DFT results

| Crystal | Space group | System | Theory | Remark | Result |
|---|---|---|---|---|---|
| orthorhombic TaVGe | Pnma, No. 62 | (010) surface, 3.4 Å slab | r2SCAN | - | average DOS within approximately ±0.2 eV of the Fermi level 0.804 states/eV per atom |
| tetragonal BaMnPF | P4/nmm, No. 129 | (100) surface, 7.9 Å slab | PBEsol | - | average DOS within approximately ±0.2 eV of the Fermi level 0.403 states/eV per atom; spin polarization near the Fermi level -34.68 %; largest local spin magnetic moment μ_spin 2.146 μ_B |
| TbTl3 | Pm-3m | (111) surface, 5.4 Å film | r2SCAN | not the ground state; doubtful: the average over energy may be far from the value at the Fermi level itself, and can even change the other way | average DOS within approximately ±0.2 eV of the Fermi level 1.513 states/eV per atom |
| tetragonal LaAg2Al2 | P4/nmm, No. 129 | (100) surface, 8.8 Å slab | r2SCAN+D3(BJ)-ATM | - | average DOS within approximately ±0.2 eV of the Fermi level 0.545 states/eV per atom |
| MgAu4CuAl2 | R-3m | (10-10) surface, 6.4 Å film | HSE06 | doubtful: the cells may differ in a second way, such as a distortion that only some of them made, so their differences needn't come from the stated change | average DOS within approximately ±0.2 eV of the Fermi level 0.252 states/eV per atom |
| rutile VO2 | - | (101) surface, 11.9 Å slab | r2SCAN | - | average DOS within approximately ±0.2 eV of the Fermi level 0.318 states/eV per atom; spin polarization near the Fermi level 100 %; largest local spin magnetic moment μ_spin 1.212 μ_B |
| hexagonal IrCu3 | P6_3/mmc, No. 194 | (10-10) surface, 9.0 Å slab | r2SCAN+D3(BJ) | - | average DOS within approximately ±0.2 eV of the Fermi level 0.893 states/eV per atom |
| ThCr2Si2-type RbCo2Se2 | - | (100) surface, 7.6 Å slab | HSE06 | - | average DOS within approximately ±0.2 eV of the Fermi level 0.067 states/eV per atom; spin polarization near the Fermi level -99.83 %; largest local spin magnetic moment μ_spin 2.376 μ_B |
| L10 AuCu | P4/mmm | - | HLE17 | - | average DOS within approximately ±0.2 eV of the Fermi level 0.259 states/eV per atom |
| Ag4In5 | C2/m | - | LDA | - | average DOS within approximately ±0.2 eV of the Fermi level 0.338 states/eV per atom |
| La6NO5 | C2/m | (010) surface, 5.4 Å film | r2SCAN+rVV10 | - | average DOS within approximately ±0.2 eV of the Fermi level 0.777 states/eV per atom |
| D03 Ta3W | - | (110) surface, 6.9 Å slab | HSE12 | - | average DOS within approximately ±0.2 eV of the Fermi level 0.905 states/eV per atom |
| monoclinic La2RhGa | P2_1/m, No. 11 | (010) surface, 3.9 Å slab | PBEsol | - | average DOS within approximately ±0.2 eV of the Fermi level 0.950 states/eV per atom |
| tetragonal MgSc5Ni4 | P4/mmm, No. 123 | (110) surface, 6.7 Å slab | r2SCAN | doubtful | average DOS within approximately ±0.2 eV of the Fermi level 0.679 states/eV per atom |
| ScZr2Zn3 | P4/mmm | (101) surface, 12.4 Å film | PBEsol | - | average DOS within approximately ±0.2 eV of the Fermi level 0.950 states/eV per atom |
| orthorhombic Y2ScAu | Imm2, No. 44 | - | HSE06 | - | average DOS within approximately ±0.2 eV of the Fermi level 0.649 states/eV per atom; avg. Fermi velocity vF 3.932 10⁵ m/s |
| tetragonal Rh5Cu | P4/mmm, No. 123 | (110) surface, 5.7 Å slab | PBEsol | - | average DOS within approximately ±0.2 eV of the Fermi level 1.758 states/eV per atom |
| monoclinic Ti3TaNb | C2/m, No. 12 | (110) surface, 6.4 Å slab | HISS | - | average DOS within approximately ±0.2 eV of the Fermi level 0.949 states/eV per atom |
| monoclinic Nb2Ti3C5 | C2/m, No. 12 | (100) surface, 4.4 Å slab | HSE06 | - | average DOS within approximately ±0.2 eV of the Fermi level 0.315 states/eV per atom |
| orthorhombic MoCoNi2 | Cmcm, No. 63 | (001) surface, 8.3 Å slab | PBEsol | - | average DOS within approximately ±0.2 eV of the Fermi level 0.857 states/eV per atom |
| Ir5RhAl6 | Cmmm | (010) surface, 12.7 Å film | BLYP | - | average DOS within approximately ±0.2 eV of the Fermi level 0.322 states/eV per atom |
| orthorhombic WPt2 | Cmcm, No. 63 | (001) surface, 4.5 Å slab | HSE06 | - | average DOS within approximately ±0.2 eV of the Fermi level 0.627 states/eV per atom |
| Ti4VGa5 | P4/mmm | (110) surface, 7.7 Å film | HSE06 | - | average DOS within approximately ±0.2 eV of the Fermi level 0.675 states/eV per atom |
| CoAlGe | P4/nmm | (100) surface, 9.7 Å film | optB86b-vdW | - | average DOS within approximately ±0.2 eV of the Fermi level 0.557 states/eV per atom; largest local spin magnetic moment μ_spin 0.000 μ_B |